Calculated properties

indium gallium zinc oxide (InGaZnO4) (P2/m), zinc vacancy, cation-ordered cell, minimum-energy defect configuration for every charge state
functional: DD-r2SCAN
remark: not checked against measurements
lowest eigenvalue of the elastic dipole tensor in charge state -2, with the Fermi level at the VBM (positive for lattice expansion): -6.8 eV
elastic dipole tensor, middle principal component, q = -2, E_F at VBM, positive if the defect expands the lattice: 2.4 eV
P_1 in the -2 charge state for E_F = E_v (elastic dipole principal values ordered P_1 ≥ P_2 ≥ P_3, positive for dilatation of the crystal): 4.4 eV

polar orthorhombic ZrO2, rhodium replacing zirconium
functional: DD-RSH-CAM
remark: less sure for a partly filled d or f shell
transition level ε(−/2−) measured from the VBM: 4.06 eV
transition level ε(−/2−) measured down from the CBM: 2.41 eV
transition level ε(2−/3−) measured from the VBM: 4.79 eV
transition level ε(2−/3−) measured down from the CBM: 1.68 eV

amorphous In-Ga-Zn-O (In:Ga:Zn = 3:1:1), In atom (bonded to 5 O; 3.49 Å from the defect) at an O vacancy holding one H (charge -1; as H on metal; the missing O was bonded to 2 In and 1 Zn; nearest metals Ga at 1.1 Å, Zn at 1.8 Å, Zn at 2.0 Å, In at 3.3 Å and Zn at 3.4 Å)
functional: r2SCAN
remark: such values missed their lab check, which had only other elements; a learned potential made the glass; it may ionize in a larger cell; metals trap two of the electrons, and in HSE06 such forms are almost never as stable as charge +1
¹¹⁵In quadrupolar coupling constant C_Q: 142 MHz
quadrupole asymmetry parameter η: 0.36

decomposition of surface-bound CH3C(CH3)OH to surface-bound CH3C(CH2)OH and hydrogen adatom on Cu(111)
functional: RPBE//rev-vdW-DF2
transition-state energy relative to the adsorbed reactant: 0.21 eV

isolated Nb⁰–Tc⁰ atom pair, most stable electronic state found within the spin-unrestricted approach
functional: scalar-relativistic r2SCAN
net unpaired electron count at an internuclear distance of 0.3 Å: 2
net unpaired electron count at an internuclear distance of 0.35 Å: 0.00
net unpaired electron count at an internuclear distance of 0.45 Å: 2
net unpaired electron count at an internuclear distance of 0.5 Å: 2
net unpaired electron count at an internuclear distance of 0.6 Å: 2
net unpaired electron count at an internuclear distance of 0.7 Å: 2

zinc sulfide (ZnS) (F-43m), (110) APB, hole-doped to 2×10²⁰ free carriers/cm³, after lateral sliding from ideal registry
functional: HSE06 on r2SCAN geometries
remark: not checked against measurements; the cell has little or no gap
fault energy per unit area: 2436 mJ/m²

wurtzite BeO (P63mc), gallium replacing beryllium, charge state +1, free-carrier scattering neglected, directionally averaged
functional: PBEsol (partly with r2SCAN force constants) + T-matrix and Boltzmann transport
remark: the same calculation in r2SCAN missed its lab check on dopants that give free carriers; the defect's scattering is probably a little low
defect concentration at which κ_latt(300 K) is 10% below its defect-free value: 7e+18 per cm³
defect concentration at which κ_latt(300 K) is 50% below its defect-free value: 9.4e+19 per cm³

single Rh adatom at an Ru-substituted A-type step of Rh(111), with every second edge atom replaced by Ru
functional: transition-state theory on PBEsol
remark: the same calculation in r2SCAN+rVV10 missed its lab check on barriers; the added element's arrangement is assumed
single-path rate of terrace migration by hopping at 25 °C: 3.9e+07 s⁻¹
single-path rate of terrace migration by hopping at 100 °C: 3.6e+08 s⁻¹
single-path rate of terrace migration by hopping at 250 °C: 4.7e+09 s⁻¹
single-path rate of terrace migration by hopping at 400 °C: 1.9e+10 s⁻¹

single Cu impurity atom in glassy SiOₓ with x = 1.75, charge q = +1, E_F − E_VBM = E_g/2, mean of the per-cell minimum-energy sites
functional: DD-PBE0 on r2SCAN geometries
remark: not checked against measurements; the glass is a bond-switching model
formation energy with μ_Cu set to the energy of an isolated Cu atom: -0.93 eV

an isolated pair of neutral Be and Au atoms, lowest electronic state found, spin-unrestricted
functional: scalar-relativistic r2SCAN
net unpaired electron count at an internuclear distance of 1 Å: 1
net unpaired electron count at an internuclear distance of 1.1 Å: 1
net unpaired electron count at an internuclear distance of 1.2 Å: 1
net unpaired electron count at an internuclear distance of 1.3 Å: 1
net unpaired electron count at an internuclear distance of 1.4 Å: 1
net unpaired electron count at an internuclear distance of 1.5 Å: 1

HfCl4 adsorbed on hydroxylated monoclinic HfO2(-111), with 2.3 terminal OH, 2.3 bridging OH and 2.3 H2O per nm², molecular adsorption, coverage 0.76 nm⁻²
functional: RPA@PBEsol//r2SCAN+rVV10
remark: not checked against measurements; a bond of the surface opens
adsorption energy (negative if bound): -2.55 eV

amorphous In-Ga-O with In:Ga = 1:2, O atom (bonded to 1 In and 2 Ga at 1.85 to 2.17 Å), melt-quench model no. 2, without defects
functional: r2SCAN with semicore states
remark: such values missed their lab check; a learned potential made the glass
C_Q(¹⁷O): 5.08 MHz

α-Al2O3, interstitial oxygen, charge -2, atom: O with 4 Al at 1.86 to 1.94 Å and 3 O at 2.15 to 2.28 Å, part of the defect
functional: r2SCAN ΔSCF
remark: such values missed their lab check
O 1s core-level shift (CLS) referenced to the ideal bulk crystal: -2.05 eV
initial-state term of ΔE_B(O 1s) (defective minus perfect crystal): -2.06 eV
final-state contribution to the O 1s core-level shift relative to the perfect crystal: 0.01 eV

gaseous TaOCl3, name: trichlorooxotantalum
functional: ωB97M-V//ωB97X-D3(BJ)
Ta(5d) character of the attached electron's orbital at the anion's equilibrium geometry: 68 %
Cl(3p) character of the attached electron's orbital at the anion's equilibrium geometry: 19 %
Ta(6s) character of the attached electron's orbital at the anion's equilibrium geometry: 4 %
fraction of the relaxed anion's excess-electron orbital outside the occupied free-atom shells: 7 %
rms radius of the anion orbital holding the extra electron after geometry relaxation: 1.7 Å

bare TiN(100) versus amorphous SiO2 with 4.1 OH per nm², initial uptake of tricarbonyl(trimethylenemethane)ruthenium after the inhibitor acetylacetone (enol) (100 Pa; a layer with a one-molecule gap in each cell wherever it stays), precursor at 10 Pa
functional: transition-state theory on r2SCAN+rVV10 (no better than guessing on published processes)
remark: this method missed its lab check on sticking probabilities; first steps on ideal surfaces, not a film's selectivity; one patch of a glass that a learned potential made; the limits are for a further step that takes 1 s or no time; the reference surface relaxed to a lower form; the slab has a lower form; this approach missed its lab check on selectivity; uptake on TiN(100) may be too low
lower-bound log₁₀ uptake-rate ratio, TiN(100)/SiO2, at 250 °C: -18.3
lower-bound log₁₀ uptake-rate ratio, TiN(100)/SiO2, at 350 °C: -15.5
log10(r_TiN(100)/r_SiO2) upper bound (250 °C): -16.8
log10(r_TiN(100)/r_SiO2) upper bound (350 °C): -12.2

amorphous Ga-Zn-O with Ga:Zn = 5:1, Ga atom (neighbours O at 1.86, 1.86, 1.87 and 1.95 Å; nearest metal Ga at 3.05 Å; 4.72 Å from the defect) at an O vacancy (charge +1; the missing O was bonded to 2 Ga and 1 Zn; nearest metals Ga at 1.8 Å, Ga at 2.1 Å, Zn at 2.4 Å, Ga at 2.8 Å and Ga at 3.2 Å)
functional: HSE06 on r2SCAN geometries
remark: not checked against measurements; a learned potential made the glass; this method's Ga and In couplings were 30 to 70% too small in two measured radicals; the isotropic part lacks core polarization; this form is never the stable one in HSE06
isotropic ⁶⁹Ga hyperfine interaction A_iso: 187 MHz
⁶⁹Ga hyperfine tensor principal component with the smallest absolute value: 182 MHz
intermediate-magnitude principal value of the ⁶⁹Ga hyperfine tensor: 183 MHz
largest-magnitude ⁶⁹Ga A-tensor principal component: 195 MHz

reactant complex (RC) of the oxidative addition Co(CO)3(g) + H2O(g) → CoH(OH)(CO)3(g), spin-1/2 state
functional: PBE0-D3(BJ)//ωB97X-D3(BJ)
remark: not checked against measurements
ΔH(298 K) relative to separated reactants: -27.4 kJ mol⁻¹

aqueous [VOF3(HF)(H2O)], distorted octahedral, singlet
functional: ωB97M-V/SMD//B3LYP-D4 with no outer waters
HOMO energy: -12.785 eV
LUMO energy level (E_LUMO, potentially a diffuse state): -1.556 eV
continuum solvation energy: -75.3 kJ mol⁻¹
electric dipole moment: 7.90 D

breakdown of CCHCHCHCC already adsorbed on ruthenium (0001) into CCHCHCHC* and adsorbed C
functional: r2SCAN+rVV10//rev-vdW-DF2
remark: the same calculation in rev-vdW-DF2 missed its lab check
transition-state energy relative to the adsorbed reactant: 1.00 eV

isolated Zn⁰–In⁰ atom pair, most stable electronic state found within the spin-unrestricted approach
functional: scalar-relativistic LDA
remark: unlike r2SCAN's
net unpaired electron count at an internuclear distance of 1.4 Å: 1
net unpaired electron count at an internuclear distance of 1.5 Å: 1

O vacancy with 2 added F atoms near the amorphous HfO2/amorphous InGaZn4O7 interface, a-InGaZn4O7 side of interface 1, d = 6.7 Å
functional: r2SCAN
remark: one site in one model; shallow levels aren't counted; a nearby site is lower; a lower state of another sort isn't counted
Fermi-level-independent charge state in the band gap of amorphous InGaZn4O7: 0.00 e

α-cristobalite SiO2(101) at a surface chlorine density of 4.9 nm⁻², etch step (*O)3SiCl + H2O(g) → (*O)3Si(OH) + HCl(g) (H2O replacing Cl), periodic surface cell, 1.63 nm² in area
functional: RPBE//r2SCAN+rVV10
remark: r2SCAN+rVV10 missed its lab check on barriers; a higher saddle may lie on the way
forward activation barrier starting from the adsorbed reactant: 0.90 eV
transition state energy with respect to the separated reactants: 1.11 eV
reverse reaction barrier with the products still adsorbed: 1.20 eV
E_a,overall (largest rise from any state to a later one, incl. desorption): 1.11 eV

hydrogen-passivated Si(100)-2×1 surface with one hydrogen atom on each dimer atom, etch step (*Si)2(*SiH)SnH + F2(g) → (*Si)(*SiH)SnHF + *SiF (F2 breaking the Sn-Si back bond; Sn in place of the reacting Si atom), simulation box with 1.18 nm² in-plane area
functional: r2SCAN+rVV10
new Sn-F bond length in the product: 2.00 Å
new Si-F bond length in the product: 1.65 Å

aluminum nitride (AlN), platinum replacing aluminum
functional: r2SCAN with HSE06 band edges
zero-phonon energy for hole capture at a centre of charge -1: 3.02 eV
reorganization energy for hole capture by the q = -1 defect: 0.67 eV
average vibrational quantum for hole capture by a center of charge -1: 66 meV
ΔE_b (classical, nonradiative hole capture, q = -1): 2.08 eV
PL FWHM (300 K, hole capture, initial charge -1): 0.53 eV